First-principles data

Crystal & Symmetry & Functional & Result \\
\hline
C$_{18}$H$_{48}$GeSi$_{4}$ & R3, #146 & r²SCAN+rVV10 & m$_{e}$* (DOS) 0.94 mₑ; N$_{c}$ at 300 K 2.3e+19 per cm³; CB1–CB2 separation 0.68 eV; effective mass of a hole (m*$_{h}$) 15 mₑ; m$_{h}$* (DOS) 9.6 mₑ; effective DOS N$_{v}$ (T = 300 K) 7.5e+20 per cm³ \\
BaAuTe2 & I-42d & r²SCAN+rVV10 & wavelength of the dip in R(λ) 480 nm; R at the reflectance dip 26 % \\